First-principles data

Crystal	Symmetry	Case	Functional	Formation enthalpy [eV]
Ti2VC2	C2/m	neutral C vacancy (next to 5 Ti and 1 V), 30-atom cell, from the pure elements	PBEsol	2.02